Computed values

We ran PBEsol on a (100)-cut slab of CoAu2Zn5 (~8 Å thick, indexed on the ordered crystal's axes, outermost Au replaced by Ag) and found that its D(E) averaged from about 0.2 eV below to about 0.2 eV above EF is 0.373 states/eV per atom, its spin polarization ratio near the Fermi energy is -26.48 % and its largest local spin magnetic moment μ_spin is 0.573 μ_B.